crystal  symmetry  method  DOS at the Fermi level [per eV per atom]
Ni3IrSb8  P2/m  DFT-r2SCAN  0.35
CeMg2Rh3  P-3m1  DFT-r2SCAN  0.34
tricopper silicide (Cu3Si)  Pmm2  DFT-r2SCAN  0.26
CrNi3Rh4  Pmma  DFT-r2SCAN  1.18